First-principles data

formula	case	functional	highest Hirshfeld spin population among the chlorine atoms	Hirshfeld α−β spin population on the hexafluoroacetylacetonato ligand
gaseous TiCl3(hfac)⁺	doublet, cation of: trichloro(hexafluoroacetylacetonato)titanium	ωB97X-D3(BJ)	0.50	0.00